Crystal	Space group	Case	Method	Remark	Result
the reaction Co(iPr-dad)2(g) + 2 SiH4(g) → CoSi2(s) + 4 CH3CHCH2(g) + 4 HCN(g) + 6 H2(g)	-	iPr-dad: 1,4-diisopropyl-1,4-diazabutadiene	optB88-vdW//rev-vdW-DF2	this method missed its lab check, putting depositions too far uphill	reaction energy without zero-point or thermal corrections 6.49 eV; reaction free energy at 200 °C with each gas at 1 bar -2.67 eV; reaction free energy at 300 °C with each gas at 1 bar -4.33 eV; reaction free energy at 400 °C with each gas at 1 bar -5.99 eV
bare Mo(110) versus amorphous Si3N4 with 4.3 NH2 and 4.3 NH per nm²	-	initial uptake of MoCl5 after the inhibitor trimethoxy(phenyl)silane (100 Pa; a full layer wherever it stays), precursor at 10 Pa	transition-state theory on r²SCAN+rVV10 (no better than guessing on published processes)	this method missed its lab check on sticking probabilities; first steps on ideal surfaces, not a film's selectivity; one patch of a glass that a learned potential made; the slab has a lower form; this approach missed its lab check on selectivity; uptake on Mo(110) may be too high; uptake on Si3N4 may be too high	log10 of the relative uptake rate on Mo(110) versus Si3N4 at 250 °C 0.0; log10 of the relative uptake rate on Mo(110) versus Si3N4 at 400 °C 0.1; log10 of the relative uptake rate on Mo(110) versus Si3N4 at 550 °C 0.5
amorphous In-Ga-Zn oxide (In:Ga:Zn = 10:1:1)	-	O atom (bonded to 3 In and 1 Zn; 2.86 Å from the defect) at an O vacancy holding two H (charge +2; as one H on metal and a hydroxyl; the missing O was bonded to 3 In and 1 Zn; nearest metals In at 1.9 Å, In at 2.3 Å, Zn at 2.6 Å, In at 2.8 Å and In at 3.4 Å)	r²SCAN	such values missed their lab check; a learned potential made the glass; the sign means little, as η is near 1	C_Q (e²qQ/h) of ¹⁷O -3.99 MHz; quadrupolar asymmetry 0.99
gas-phase dissociation nPrSH⁺ → CH2CH2SH⁺ (rearranged) + CH3	-	parent molecule: 1-propanethiol	ωB97M-V//ωB97X-D3(BJ)	not checked against measurements	0 K dissociation energy 1.33 eV
diamond cubic Si	Fd-3m	N on Si's site next to Sn on Si's site, charge +1, C3v symmetry, local vibrational mode: the only one, 2-fold degenerate	r²SCAN	may depend on the cell's size and k-points	fraction of the mode's kinetic energy localized on the defect's N atom 0.28; kinetic energy fraction of the mode localised on the largest contributor of the 3 Si neighbours at 1.96 Å from the defect N 0.04; kinetic energy fraction of the mode localized on the 2nd largest contributor of the 3 Si neighbors at 1.96 Å from the defect N 0.04; 3rd largest fractional contribution to the mode kinetic energy among the 3 Si neighbors 1.96 Å away from the N of the defect 0.03
interstitial O in amorphous In-Ga-Zn oxide (In:Ga:Zn = 2:1:2)	-	at a site where it rests at charge 0 as a peroxide ion, with O bonded to Zn at 1.99 Å, Zn at 1.99 Å, and O bonded to Zn at 1.96 Å, In at 2.24 Å	HISS	a learned potential made the glass; not checked against measurements, and a related check on crystals missed; one site in one model	(0/-2) level's depth below the conduction band minimum 0.88 eV; (0/-2) level relative to the valence band maximum 2.43 eV
vacuum-separated HfO2 (-111) slab containing 6 cation layers and constructed from the monoclinic structure (space group P21/c)	-	bare, doped with 1 Ta for Hf and 1 N for O per 44 Å² cell, dopants in the middle layers	one-shot HSE06 on r²SCAN+rVV10 orbitals and geometries	not checked against measurements	solution energy (taking up monoclinic TaON and giving off monoclinic HfO2) 0.523 eV per Ta
near-interface N dangling bond back-bonded to two Si for Si3N4 on Si(001)	-	0.1 Å into the amorphous Si3N4 from interface 1, total charge +1, reaction: N-H → bare N + H in a nearby bond	r²SCAN + harmonic transition-state theory	one path at one site in one model; a carrier stays in the bands, so the reacting atoms have another charge; only H's modes are counted; no tunnelling; not checked against measurements	hydrogen-to-deuterium isotope effect on the forward reaction rate at 125 °C 4.7; hydrogen-to-deuterium isotope effect on the forward reaction rate at 400 °C 2.6; factor by which the reverse reaction is faster with hydrogen than with deuterium at 125 °C 2.0; factor by which the reverse reaction is faster with hydrogen than with deuterium at 400 °C 1.7
B in place of one Ni atom 0.7 Å below the Ni-terminated δ-Ni2Si(100) surface	-	axes b < a < c	r²SCAN+rVV10 on rescaled rev-vdW-DF2 geometries	the same calculation in rev-vdW-DF2 missed its lab check on pure metals	energy change on moving the impurity to this site from an equivalent site 3.8 Å below the surface -0.12 eV
amorphous In-Ga oxide (In:Ga = 1:5)	-	O atom (bonded to 1 In and 3 Ga; 2.61 Å from the defect) at an O vacancy holding one H (charge +1; as H on metal; the missing O was bonded to 1 In and 2 Ga; nearest metals Ga at 1.8 Å, In at 2.2 Å, Ga at 2.3 Å, Ga at 3.4 Å and Ga at 3.7 Å)	LAK on r²SCAN geometries	such values missed their lab check; a learned potential made the glass	C_Q (e²qQ/h) of ¹⁷O 2.22 MHz
hydroxyl-covered (0001) face of alpha-Al2O3 bearing 15.3 bridged OH groups per square nanometre	-	O atom (in C8H8O2Ru; bonded to C; one of 2 alike) of the adsorbed product of the step Ru(chd)(CO)3 → Ru(chd)(CO)2* + CO (chd = 1,3-cyclohexadiene), coverage 0.73 per nm²	PBEsol ΔSCF on r²SCAN+rVV10 geometries	not checked against measurements; the product may have lower forms	core-level O 1s binding-energy shift (relative to O bonded to C in gaseous Ru(chd)(CO)3) -1.89 eV
HfO2:Sn (6.25 cat%) in the monoclinic P21/c phase	-	clamped to the polar phase's (111) plane at -2% biaxial strain, in its own lowest orientation, one quasi-random Hf30Sn2O64 cell	GGA-PBEsol	not checked against measurements; the monoclinic phase is strongly distorted	shortest axis of the pseudocubic unit cell 5.018 Å; pseudocubic lattice parameter bpc, with apc ≤ bpc ≤ cpc 5.141 Å; largest pseudocubic lattice parameter 5.347 Å